First-principles data

| Crystal | Case | Functional | Remark | Result |
|---|---|---|---|---|
| amorphous In-Ga-Zn-O (In:Ga:Zn = 10:1:1) | O atom (bonded to 3 In; 2.44 Å from the defect) at an O vacancy (charge 0; the missing O was bonded to 2 In, 1 Ga and 1 Zn; nearest metals In at 1.4 Å, Ga at 1.7 Å, In at 2.5 Å, Zn at 2.6 Å and In at 3.5 Å) | LAK on r²SCAN geometries | such values missed their lab check; a learned potential made the glass | ¹⁷O NMR quadrupolar coupling parameter C_Q 4.31 MHz |
| wet-etch step in which aqueous HF$_{2}$⁻ breaks the Mo-O bond of the MoO$_{3}$ cluster model MoO$_{2}$(OH)-OMoO$_{2}$OH | 1 extra explicit water, etchant concentration 1 mol dm⁻³, route on which the metal binds the new group first | PBE0-D3(BJ)/SMD//B3LYP-D4 | this method missed its lab check; includes the metal's uptake of water; the metal may hold too few waters; with so few waters the separated reactants lie too high, so the etchant seems too reactive; forms with a further bridge, which can be much lower, were left out | product-complex free energy at 25 °C, referenced to the free reactants -26.6 kJ mol⁻¹ |